Simulation summary

Q: What does CCSD(T)//ωB97X-D3(BJ) give for gas-phase negative ion formation via e⁻ + InCl2(AsH3) → InCl(AsH3) + Cl⁻ (remark: not checked against measurements)?
A: The thermochemical threshold at 0 K is -1.55 eV.

Task: estimate the CCSD(T)//ωB97X-D3(BJ) result for the gas-phase dissociative electron attachment e⁻ + RuOBr → RuO + Br⁻ (remark: not checked against measurements; some of this molecule's thresholds have a large triples correction; a ground state's spin is unsure).
Answer: thermochemical threshold at 0 K -0.17 eV

Q: What does B2GP-PLYP-D3(BJ)//ωB97X-D3(BJ) give for O atom elimination from AsO(OH) upon gas-phase electron capture to leave the As(OH)⁻ anion (remark: not checked against measurements)?
A: The thermochemical threshold at 0 K is 4.88 eV.

Task: estimate the PBE0-D3(BJ)//ωB97X-D3(BJ) result for dissociative ionization of gaseous RuH2F2 into RuHF2 + H⁺ + 2 e⁻ by electron impact (remark: not checked against measurements).
Answer: thermochemical threshold at 0 K 15.96 eV

Task: estimate the r2SCAN-D4//ωB97X-D3(BJ) result for the gas-phase reaction e + SnO(OH)2 → SnO(OH)⁺ + OH⁻ + e (ion-pair formation, rearranged cation) (remark: not checked against measurements).
Answer: thermochemical threshold at 0 K 10.16 eV

Task: estimate the PBE0-D3(BJ)//ωB97X-D3(BJ) result for the gas-phase dissociative electron attachment e⁻ + CuCp(NH3) → CuCp⁻ + NH3 (remark: not checked against measurements; a structure keeps a stray imaginary mode).
Answer: thermochemical threshold at 0 K 0.59 eV

Q: What does PBE0-D3(BJ)//ωB97X-D3(BJ) give for the gas-phase dissociative ionization e⁻ + GeCl2(NMe2) → GeCl2⁺ + NMe2 + 2 e⁻ (remark: not checked against measurements)?
A: The thermochemical threshold at 0 K is 11.28 eV.

Q: What does r2SCAN-D4//ωB97X-D3(BJ) give for the gas-phase dissociative ionization e⁻ + Au(N2) → Au + N2⁺ + 2 e⁻ (remark: not checked against measurements)?
A: The thermochemical threshold at 0 K is 15.60 eV.

Task: estimate the r2SCAN-D4//ωB97X-D3(BJ) result for dissociative ionization of gaseous LiI by electron impact to give Li + I⁺ + 2 e⁻ (remark: not checked against measurements).
Answer: thermochemical threshold at 0 K 13.85 eV

Q: What does r2SCAN-D4//ωB97X-D3(BJ) give for dissociative ionization of gaseous HCNH into HCN + H⁺ + 2 e⁻ by electron impact (parent molecule: iminomethyl radical) (remark: not checked against measurements)?
A: The thermochemical threshold at 0 K is 14.62 eV.

Task: estimate the PBE0-D3(BJ)//ωB97X-D3(BJ) result for dissociative ionization of gaseous ZnO by electron impact to give Zn + O⁺ + 2 e⁻ (remark: not checked against measurements; the neutral has a lower form).
Answer: thermochemical threshold at 0 K 15.03 eV

Q: What does PBE0-D3(BJ)//ωB97X-D3(BJ) give for the gas-phase dissociative electron attachment e⁻ + SnCl4(PMe3) → SnCl3(PMe3) + Cl⁻ (remark: not checked against measurements)?
A: The thermochemical threshold at 0 K is -0.23 eV.